First-principles data

AlGa₂N₃ [Immm], [100] axis strained by -3%, remaining dimensions unchanged / DFT (PBEsol) / lowest q = 0 optical phonon frequency ν_opt (minus sign if imaginary): 177.7 cm-1 / average high-frequency dielectric constant: 6.718
HfSiO₄ [Cmmm] / PET-OMat-S (machine-learned potential) / lowest q = 0 optical phonon frequency ν_opt (minus sign if imaginary): 147.8 cm-1
zhangpeishanite (BaFCl), (001) biaxial strain, ε∥ = +2.4%, ε⊥ = 0 / DFT (PBE) / lowest q = 0 optical phonon frequency ν_opt (minus sign if imaginary): 72.32 cm-1 / average high-frequency dielectric constant: 2.855 / mean long-wavelength refractive index: 1.690 / birefringence (ne − no): -0.008; vs expt.: unstrained BaFCl (tetragonal, P4/nmm): refractive index = 1.64 (at 589 nm, single index listed)
WSSe, nanosheet / PET-OMat-S (machine-learned potential) / lowest q = 0 optical phonon frequency ν_opt (minus sign if imaginary): 109.1 cm-1
Mg3SSe2 [I-4m2] / MACE-MPA-0 (machine-learned potential) / lowest q = 0 optical phonon frequency ν_opt (minus sign if imaginary): 74.34 cm-1
ZnSnCl6, sheet / CHGNet 0.3.0 (machine-learned potential) / lowest q = 0 optical phonon frequency ν_opt (minus sign if imaginary): 66.93 cm-1
CoSbS [P2₁3], biaxially strained by -1.6% in the (001) plane / MACE-MPA-0+D3(BJ) (machine-learned potential) / lowest q = 0 optical phonon frequency ν_opt (minus sign if imaginary): 120.6 cm-1
Sn2Ge3Si3 [Cm] / MACE-MPA-0 (machine-learned potential) / lowest q = 0 optical phonon frequency ν_opt (minus sign if imaginary): 59.32 cm-1
B₃PAs₂ [Imm2], biaxially strained by +2.4% in the (100) plane / PET-MAD-S 1.6 (machine-learned potential) / lowest q = 0 optical phonon frequency ν_opt (minus sign if imaginary): 182.9 cm-1
Au₂C₃I [R3̄m] / SevenNet-l3i5 (machine-learned potential) / lowest q = 0 optical phonon frequency ν_opt (minus sign if imaginary): 77.87 cm-1
W₂Nb [I4/mmm], biaxially strained by +0.8% in the (001) plane / DFT (PBE) / lowest q = 0 optical phonon frequency ν_opt (minus sign if imaginary): 150.8 cm-1
WAsBr, nanosheet, strained +0.5% along both in-plane axes / DFT (PBEsol) / lowest q = 0 optical phonon frequency ν_opt (minus sign if imaginary): 141.6 cm-1
AgLiCl₂ [R3̄m] / DFT (PBEsol) / lowest q = 0 optical phonon frequency ν_opt (minus sign if imaginary): 65.85 cm-1 / average high-frequency dielectric constant: 3.708 / mean long-wavelength refractive index: 1.926 / birefringence (ne − no): 0.204
GeSi5 [P3m1], at 1 GPa / DFT (PBE) / lowest q = 0 optical phonon frequency ν_opt (minus sign if imaginary): 60.77 cm-1
NiCoAs₂ [P3̄m1], [112̄0] axis strained by -2.4%, remaining dimensions unchanged / PET-MAD-S 1.6 (machine-learned potential) / lowest q = 0 optical phonon frequency ν_opt (minus sign if imaginary): 130.1 cm-1
SiS₂ [P2₁/c], (100) biaxial strain, ε∥ = +1.5%, ε⊥ = 0 / PET-OMAD-S+D3(BJ) (machine-learned potential) / lowest q = 0 optical phonon frequency ν_opt (minus sign if imaginary): 78.47 cm-1